DFT results

Q: What does RPBE ΔSCF on r2SCAN+rVV10 geometries give for a surface Ir atom (bonded to H and 9 Ir, and to Si of the adsorbate; 0.1 Å above the adsorbate-free surface's top heavy atom; one of 2 alike) beside reacted SiH2Cl2 (split into Cl2Si (on Ir) and 2 × H (on Ir)) on adsorbate-free Ir(111) (coverage 0.98 per nm²) (remark: its lab check passed, but had no case like this; other products may be lower)?
A: The Ir 4f7/2 binding energy (referenced to the Fermi level, calibrated to one measured line) is 60.61 eV and the Ir 4f7/2 relative binding energy (substrate line set to zero) is -0.20 eV.